Simulation summary

1. C2N7PtSr6 in P21212: r²SCAN mean electron effective mass 33.00 electron masses